Calculated properties

Crystal & Symmetry & Case & Theory & Result \\
\hline
α-ZrSi & Pnma & (001) surface, 5.3 Å film & GGA-PBEsol & surface energy per unit area 2.50 J/m² \\
Re$_2$Nb$_3$Sc & #8 & Sc-site Mg (Mg$_\text{Sc}$), substitution level 1/6 & GGA-PBE & DOS near E$_F$ (about ±0.4 eV) 0.584 states/eV per atom \\
MgGeO3 & C2/m & - & GGA-PBEsol & lattice parameter a 12.63 Å; b 3.037 Å; cell length c 5.796 Å; conventional-cell β 101.9 deg \\
(100)-oriented Hf$_2$SrBaO$_6$ surface & #121 & 5.9-Å-thick slab & GGA-PBE & electron affinity 1.54 eV \\